Calculated properties

freestanding ZrO2 membrane with (101) faces and 12 cation layers, derived from the polar oIII polymorph (Pca2_1), polarized along c, with OH⁻ and H⁺ bound to the positive and negative surfaces respectively, each at a coverage of 1 per 37 Å² / one-shot HSE06 on r2SCAN+rVV10 orbitals and geometries (remark: not checked against measurements; rough, as the bare film leaves this phase) / energy change from the bare film (per pair of charges put on the faces, taking up H2O, negative if favorable) -2.640 eV
a free-standing (111) film of 5 cation layers cut from polar orthorhombic (Pca21) Hf0.5Zr0.5O2, polar axis c, Hf and Zr in alternate planes, at -3% biaxial strain, with 1 × (OH⁻ added on the positive face and H⁺ added on the negative face) per 43 Å² cell / LDA on r2SCAN+rVV10 geometries (remark: not checked against measurements; rough, as the bare film leaves this phase) / energy change from the bare film (per pair of charges put on the faces, taking up H2O, negative if favorable) -2.097 eV
freestanding HfO2 membrane with (011) faces and 8 cation layers, derived from the polar oIII polymorph (Pca2_1), polar axis ∥ c, H2O adsorbed on both sides (1 per side per 37 Å² cell), the positive side losing 1 H⁺ per cell to the negative side / r2SCAN+rVV10 (remark: not checked against measurements; rough, as the bare film leaves this phase) / energy change from the bare film (per cell, taking up H2O, negative if favorable) -3.262 eV